Os on Pd's site in free-standing monolayer PdSe2 (pentagonal) was studied in rev-vdW-DF2, where its stable charge state at midgap Fermi level equals 0.00 e.
Within r²SCAN+rVV10, a single-atom Au adsorbate on free-standing monolayer 2H-WSe2 at −2% biaxial strain is found to have a stable charge state at midgap Fermi level of 0.00 e.
Pt adatom on a freestanding GaS monolayer was studied in HSE06 (remark: a charge is only barely stable), where its stable charge state at midgap Fermi level equals 0.00 e, its stable charge state, max. equals 1 e and its most negative stable charge state equals -1 e.
interstitial Nb inside the layer in free-standing monolayer 2H-WS2 was studied in r²SCAN+rVV10, where its stable charge state at midgap Fermi level equals 0.00 e.